Simulation summary

Task: estimate the GGA-PBEsol result for perovskite MoSrO3 (space group Pm-3m).
Answer: E_f -2.54 eV per atom
As measured, it has a formation enthalpy of -306 kcal/mol (298 K).

Task: estimate the SCAN result for cubic TiCaO3.
Answer: E_f -3.46 eV per atom
As measured, TiCaO3 (perovskite, Pnma) has a formation enthalpy of -1660.8 kJ/mol, or -3.4426 eV/atom (298 K).

Q: What does r²SCAN give for Ge2SeTe (space group Cm) (Cm ordering, 56% unlike pairs)?
A: The E_f is -0.09 eV per atom.

Task: estimate the GGA-PBE result for In4BN3As2 (space group R3m).
Answer: E_f 0.39 eV per atom

Q: What does GGA-PBE give for baddeleyite TiO2 (remark: doubtful: it includes the strain energy of another functional's geometry)?
A: The E_f is -2.95 eV per atom.
When TiO2 (TiO2 type) is measured, the formation enthalpy is -945 kJ/mol.

Q: What does GGA-PBE give for In3P2Sb (space group P3m1) (remark: doubtful: it includes the strain energy of another functional's geometry)?
A: The E_f is -0.16 eV per atom.

Q: What does LDA give for In4NP2As (space group R3m) (remark: doubtful: it includes the strain energy of another functional's geometry)?
A: The E_f is -0.04 eV per atom.

Q: What does GGA-PBEsol give for MnMgO2 (space group P3m1) (remark: doubtful)?
A: The E_f is -1.92 eV per atom.

Task: estimate the GGA-PBE result for L12 Fe3Pd.
Answer: E_f 0.07 eV per atom

Task: estimate the LDA result for SnSiO4 (space group F-43m) (remark: doubtful: it includes the strain energy of another functional's geometry).
Answer: E_f -2.03 eV per atom

Q: What does GGA-PBE give for Co3Zr2Tb2P8 (space group P-4m2)?
A: The E_f is -0.99 eV per atom.

Q: What does PET-OMat-S (machine-learned potential) give for TiTaNb5N7 (space group I4mm)?
A: The E_f is -1.09 eV per atom.

Q: What does MACE-MPA-0 (machine-learned potential) give for TiHf3CN3 (space group I4mm)?
A: The E_f is -1.65 eV per atom.

Task: estimate the PET-MAD-S 1.6 (machine-learned potential) result for HfSi4C5 (space group P3m1).
Answer: E_f -0.22 eV per atom

Task: estimate the BLYP result for Ru3Ir (space group Pmm2).
Answer: E_f -0.04 eV per atom

Q: What does PBE+D3(BJ) give for B6N5As (space group Amm2)?
A: The E_f is -0.60 eV per atom.